DFT results

According to r2SCAN meta-GGA, AuCd-type NbPt has a density of 14.68 g/cm³, a decomposition energy (negative if stable) of 18 meV atom⁻¹, a cohesive energy of 6.75 eV per atom and a D(E_F) of 0.54 per eV per atom.

At the r2SCAN meta-GGA level, Na2Ti4O9 [P-3c1] shows a density of 3.71 g/cm³, a decomposition energy (negative if stable) of 12 meV atom⁻¹ and a cohesive energy of 6.17 eV per atom.

According to r2SCAN meta-GGA, Ga2SiO5 [Pnma] has a density of 4.57 g/cm³, a decomposition energy (negative if stable) of 18 meV atom⁻¹ and a cohesive energy of 5.49 eV per atom.

According to r2SCAN meta-GGA, Pd2AuPb [P4/mmm] has a density of 14.37 g/cm³, a decomposition energy (negative if stable) of 50 meV atom⁻¹, a cohesive energy of 3.79 eV per atom and a D(E_F) of 0.48 per eV per atom.

At the r2SCAN meta-GGA level, Al3TaN4 [P3m1] shows a density of 6.26 g/cm³, a decomposition energy (negative if stable) of 143 meV atom⁻¹, a cohesive energy of 6.16 eV per atom and a D(E_F) of 0.03 per eV per atom.

According to HSEsol, CaBeC [P4/nmm] has a density of 2.39 g/cm³ and a decomposition energy (negative if stable) of 148 meV atom⁻¹.

According to r2SCAN meta-GGA, Na3La2(BO3)3 [Amm2] has a density of 4.09 g/cm³ and a cohesive energy of 6.11 eV per atom.

According to r2SCAN meta-GGA, La4Ni3O12 [R-3] has a density of 6.99 g/cm³, a decomposition energy (negative if stable) of 17 meV atom⁻¹ and a cohesive energy of 5.80 eV per atom.

According to r2SCAN meta-GGA, LiTl4F5 [I4/m] has a density of 8.38 g/cm³, a decomposition energy (negative if stable) of 11 meV atom⁻¹ and a cohesive energy of 3.56 eV per atom.

At the r2SCAN meta-GGA level, LaSmO2I2 [Pmma] shows a density of 5.95 g/cm³ and a decomposition energy (negative if stable) of 5 meV atom⁻¹.

At the r2SCAN meta-GGA level, MoSi2N4 [P63/mmc] shows a density of 4.73 g/cm³, a decomposition energy (negative if stable) of -58 meV atom⁻¹ and a cohesive energy of 5.97 eV per atom.

At the r²SCAN+D4 level, TiNbTe4 [C2/m] shows a density of 6.55 g/cm³, a decomposition energy (negative if stable) of 3 meV atom⁻¹ and a D(E_F) of 0.38 per eV per atom.